Calculated properties

SrNiTeO6 (P312) was studied in r²SCAN, where its directionally averaged hole effective mass (harmonic mean) equals 3.265 mₑ, its G_VRH equals 54.64 GPa, its E_Hill equals 141.0 GPa, its elastic modulus C11 equals 239.6 GPa and its elastic modulus C12 equals 98.76 GPa.
Hg3PI3 (Pm) was studied in r²SCAN, where its directionally averaged hole effective mass (harmonic mean) equals 0.229 mₑ, its G_VRH equals 5.79 GPa, its E_Hill equals 15.72 GPa, its Voigt-Reuss-Hill Poisson ratio ν_VRH equals 0.357 and its polycrystalline P-wave velocity equals 1.990 km/s.
Within LDA, Sn2Sb2Te5 (P-3m1) (remark: doubtful: the gap is so narrow that the bands may be inverted) is found to have a directionally averaged hole effective mass (harmonic mean) of 0.108 mₑ.
silica (SiO2) (P21/c) (-1.5% biaxial strain in the (100) plane) was studied in r²SCAN, where its directionally averaged hole effective mass (harmonic mean) equals 2.557 mₑ, its E_strain equals 0.695 meV/atom and its ⟨σ_∥⟩ (tension positive) equals -0.614 GPa.
Within rVV10, C7H4BrNS (P21) (remark: doubtful) is found to have a directionally averaged hole effective mass (harmonic mean) of 3.571 mₑ.
Within rev-vdW-DF2, Al2SeSCl2 (Pm) (remark: doubtful) is found to have a directionally averaged hole effective mass (harmonic mean) of 0.828 mₑ.
Mo2VReS8 (Imm2) was studied in r2SCAN+rVV10, where its directionally averaged hole effective mass (harmonic mean) equals 0.828 mₑ.
Zn2Cd2SSe2Te (Amm2) was studied in PBEsol, where its directionally averaged hole effective mass (harmonic mean) equals 0.153 mₑ.